Fe5Cu3 [I4/mmm] was studied in r²SCAN, where its net magnetic moment μ equals 1.74 μB/atom.
tetragonal LiMnAs [P4/nmm] was studied in PBEsol, where its net magnetic moment μ equals 0.52 μB/atom.
Within r²SCAN+rVV10, brucite-type H₂NiO₂ (biaxially strained by +1.5% in the (0001) plane, cell otherwise fixed) is found to have a net magnetic moment μ of 0.40 μB/atom.
Be4TiV [F-43m] was studied in PBEsol, where its net magnetic moment μ equals 0.37 μB/atom.